Calculated properties

r2SCAN+rVV10 predicts that a Co atom (in C11H10Co2O5; bonded to 5 C, and to Cu of the surface) of the adsorbed product of the step CCTBA → CO* + C11H10Co2O5* (CCTBA dissociates at its Co-C bond) on clean Cu(111) surface (adsorption density 1.14 nm⁻²) (remark: the product may have lower forms) has a length of the shortest cobalt–carbon bond of 1.76 Å, a longest Co–C bond length of 2.16 Å, a Co–Cu bond length to the surface of 2.73 Å and a vertical offset Δz from the highest non-H atom of the pre-adsorption surface of 2.3 Å.